{"compound": "Hg2MgS3", "space_group": "Cc", "system": "-2.4% uniaxial strain along [010]", "method": "DFT (PBEsol)", "E_strained − E_unstrained [meV atom⁻¹]": 2.141, "uniaxial stress (tension positive) [GPa]": -1.143}
{"compound": "silicon(IV) oxide", "space_group": "P21", "system": "+1.5% shear strain between [100] and [010]", "method": "Vashishta (force field)", "E_strained − E_unstrained [meV atom⁻¹]": 0.134, "shear stress component [GPa]": 0.206}
{"compound": "D03-ordered triiron aluminide", "system": "+2% biaxial strain in the (111) plane, other dimensions held", "method": "EAM (force field)", "E_strained − E_unstrained [meV atom⁻¹]": 10.46, "mean in-plane normal stress in the tension-positive convention [GPa]": 6.337}
{"compound": "MgZnO2", "space_group": "P3m1", "system": "-1.5% uniaxial strain along [11-20]", "method": "PET-OMAD-S (machine-learned potential)", "E_strained − E_unstrained [meV atom⁻¹]": 0.985, "uniaxial stress (tension positive) [GPa]": -1.797}
{"compound": "HfSi8Ta2Ti", "space_group": "P2", "system": "+4.5% shear strain between [001] and [010]", "method": "PET-OMat-S (machine-learned potential)", "E_strained − E_unstrained [meV atom⁻¹]": 8.615, "shear stress component [GPa]": 4.114}
{"compound": "strontium monoxide", "space_group": "P63/mmc", "system": "-2% biaxial strain in the (11-20) plane", "method": "PET-OMat-S+D3(BJ) (machine-learned potential)", "E_strained − E_unstrained [meV atom⁻¹]": 8.262, "mean in-plane normal stress in the tension-positive convention [GPa]": -3.864}
{"compound": "PbFCl-type CaClF", "system": "+1.2% biaxial strain in the (001) plane", "method": "PET-OMAD-S (machine-learned potential)", "E_strained − E_unstrained [meV atom⁻¹]": 1.172, "mean in-plane normal stress in the tension-positive convention [GPa]": 0.930}
{"compound": "Br5CuLi4", "space_group": "R3m", "system": "+2% uniaxial strain along [11-20], other dimensions held", "method": "PET-MAD-S 1.6 (machine-learned potential)", "E_strained − E_unstrained [meV atom⁻¹]": 1.185, "uniaxial stress (tension positive) [GPa]": 0.766}
{"compound": "ordered In0.8Al0.2N", "space_group": "Cm", "system": "-1% biaxial strain in the (001) plane", "method": "GFN1-xTB (tight binding)", "E_strained − E_unstrained [meV atom⁻¹]": 1.229, "mean in-plane normal stress in the tension-positive convention [GPa]": -1.225}
{"compound": "C10H8N6", "space_group": "P21/c", "system": "+3.38% shear strain between [100] and [010]", "method": "r2SCAN+D3(BJ)", "E_strained − E_unstrained [meV atom⁻¹]": 0.264, "shear stress component [GPa]": 0.259}
{"compound": "CoNiP", "space_group": "P4/nmm", "system": "+3% biaxial strain in the (100) plane, other dimensions held", "method": "DFT (PBEsol)", "E_strained − E_unstrained [meV atom⁻¹]": 30.31, "mean in-plane normal stress in the tension-positive convention [GPa]": 14.51}
{"compound": "delafossite CuAlO2", "space_group": "R-3m", "system": "+3% uniaxial strain along [1-100], other dimensions held", "method": "DFT (PBEsol)", "E_strained − E_unstrained [meV atom⁻¹]": 7.090, "uniaxial stress (tension positive) [GPa]": 8.234}
{"compound": "CdPb2S5Sn2", "space_group": "R-3m", "system": "-0.5% biaxial strain in the (0001) plane", "method": "PET-OMat-S (machine-learned potential)", "E_strained − E_unstrained [meV atom⁻¹]": 0.283, "mean in-plane normal stress in the tension-positive convention [GPa]": -0.364}
{"compound": "B2 IrAl", "space_group": "Pm-3m", "system": "+0.75% biaxial strain in the (111) plane", "method": "DFT (PBEsol)", "E_strained − E_unstrained [meV atom⁻¹]": 2.239, "mean in-plane normal stress in the tension-positive convention [GPa]": 3.497}
{"compound": "O3Rb2Sn2", "space_group": "R-3m", "system": "+1.2% shear strain between [1-100] and [0001]", "method": "optB88-vdW", "E_strained − E_unstrained [meV atom⁻¹]": 0.211, "shear stress component [GPa]": 0.154}
{"compound": "ordered Cd0.5Hg0.5S", "space_group": "R3m", "system": "+1.5% biaxial strain in the (10-10) plane, other dimensions held", "method": "mBEEF", "E_strained − E_unstrained [meV atom⁻¹]": 3.638, "mean in-plane normal stress in the tension-positive convention [GPa]": 1.768}